compound & system & method & remark & result \\
\hline
a shorted capacitor of wurtzite ZnO (0001) between N-ended WN(0001) electrodes & 8 cation planes thick, NiAs-type WN strained to fit the film, abrupt single-domain model & LDA on r2SCAN+rVV10 geometries & the same calculation in HSE06 missed its lab check; an electrode reconstructed; a band edge is near the Fermi level in r2SCAN+rVV10, so carriers may spill into the film & electron barrier height for polarization directed away from the interface -0.17 eV; n-type SBH (polarization into the interface) 0.09 eV; p-type SBH (polarization away from the interface) 0.92 eV; hole SBH at the interface on the head side of the polarization vector 0.67 eV \\
c-silicon & Co_i–Zn_Si center, charge 0, spin 1/2, about Cs symmetry, nucleus: Si with 4 Si at 2.34 to 2.36 Å, 4.8 Å from the atom with the most spin & DD-PBE0 on HSE06 geometries & the ground state is unsure; may be spin-contaminated; the isotropic part lacks core polarization & ²⁹Si isotropic hyperfine coupling constant 14.1 MHz; ²⁹Si anisotropic HFCC A_aniso (A∥ = A_iso + 2A_aniso) 4.04 MHz \\